First-principles data

monoclinic HfO2 in P21/c, No. 14, sulfur atom occupying an oxygen lattice site paired with a carbon atom occupying an oxygen lattice site, q = -2, at one 4-coordinate O site and one 3-coordinate O site, point group C1
functional: RPBE at r²SCAN's lattice
mean distance from C to 4 Hf neighbours (for the defect's C): 2.119 Å